Simulation summary

compound, space group, case, functional, result, expt.
Bi3Sn3Zr10, P-62m, -, r2SCAN, density 8.45 g/cm³; energy above competing phases 8 meV/atom; cohesive energy 5.12 eV/atom; states at Fermi level 0.60 per eV per atom, -
GaCuMn, P63/mmc, -, "r2SCAN+rVV10, with independent particles", film's extinction coefficient k at 365 nm 3.14; film's refractive index n at 365 nm 2.43, -
Nb5TiC4, C2/m, -, r2SCAN, shear modulus 115 GPa; Young's modulus 296 GPa, -
zinc-blende GaAs, F-43m, -, phonons at Γ and the response to a field (r2SCAN+rVV10), "static permittivity, as AMSET was given it 13.4; polar phonon's effective energy 36 meV", -
Y2CTe, P63/mmc, -, Boltzmann equation in r2SCAN, "mean width of the phonons, as a share of their frequency, in r2SCAN at 300 K 2.4 %", -
W2Sr3O9, R-3c, -, HSE06, volume 13 Å³ per atom, -
Ca5Si2Sb, I4/mcm, -, r2SCAN, shear modulus 34 GPa; Young's modulus 81 GPa, -
In2BiSe4, Imma, -, r2SCAN+rVV10, shear modulus 9 GPa; Young's modulus 26 GPa, -
SrSi2O5, C2/c, -, "r2SCAN, without spin-orbit coupling, over all directions", mean electron mass 0.49 electron masses, -
BeGeAsP, Cc, (221) surface, r2SCAN+rVV10, surface energy 1.2 J/m², -
GaTe, R-3m, -, "a calculation of effective masses (r2SCAN on HSE06+D3's structure, without spin-orbit coupling)", "density-of-states mass of the electrons 0.52 mₑ; density-of-states mass of the holes 0.34 mₑ; mean hole mass 0.23 mₑ; electrons' least distance to the next band, among the states near their edge 1.46 eV; electron mass in the lightest direction 0.21 mₑ; electron mass in the heaviest direction 0.23 mₑ", "GaTe (monoclinic, C2/m): hole mass = 1.34 m_e"
BeZnGe2N4, Pc, -, G0W0@r2SCAN (with r2SCAN's spin-orbit coupling added), calculated least direct gap by G0W0 with spin-orbit coupling 4.31 eV; calculated excess of the least direct gap over the band gap by G0W0 with spin-orbit coupling 0.00 eV, -